Calculated properties

According to r2SCAN, of the electrons alone, LuPaO4 (P4/mmm, No. 123) has a refractive index of 2.253 and a birefringence of 0.110.
According to r2SCAN, of the electrons alone, at long wavelengths, AcAlO3 (Pm-3m, No. 221) has a refractive index of 2.034 and a birefringence of 0.000.
According to PBE-D3, SiGeO4 of TON topology incorporating 9 CF2 bridging units has a refractive index of 1.613, a static permittivity of 4.44 and a density of 2.70 g/cm³.
At the r2SCAN, of the electrons alone, at long wavelengths level, beta-GaO(OH) shows a refractive index of 1.909 and a birefringence of 0.014. When GaO(OH) (orthorhombic, Pnma) is measured, the refractive index is 1.84.